crystal	system	functional	result
second transition state in the aqueous cleavage of the Ge-O bond of GeF3-OSi(OH)3 (a cluster model of a silicate of Ge) by water	3 further explicit waters, in pure water, associative path; at this point: Ge-O forms	ωB97M-V/SMD//B3LYP-D4	Wiberg bond order (WBO) of the germanium–oxygen bond to the leaving group 0.71; IAO partial charge of the central Ge 1.89 e; leaving O atom charge (IAO) -0.98 e; Ge-O Wiberg bond order (forming bond) 0.04
fourth transition state in the aqueous cleavage of the Ge-O bond of Ge(OH)2F-OSiH3 (a cluster model of SiGe's oxide) by OH⁻	3 further explicit waters, etchant at 1 mol/L, associative path; at this point: Ge-O breaks	ωB97M-V/SMD//B3LYP-D4	Wiberg bond order (WBO) of the germanium–oxygen bond to the leaving group 0.09; IAO partial charge of the central Ge 1.80 e; leaving O atom charge (IAO) -1.04 e
aqueous-phase TS2 for H3O⁺ acid hydrolysis of the Ge-O bond in the GeO2 model cluster Ge(OH)3-OGe(OH)3	no further explicit waters, etchant at 1 mol/L, associative path; at this point: Ge-O breaks	ωB97M-V/SMD//B3LYP-D4	Wiberg bond order (WBO) of the germanium–oxygen bond to the leaving group 0.14; IAO partial charge of the central Ge 1.81 e; leaving O atom charge (IAO) -0.82 e